DFT results

Q: What does LDA give for InB3N2As2 (space group R3m) (remark: doubtful: it includes the strain energy of another functional's geometry)?
A: The ΔE_f is -0.19 eV/atom.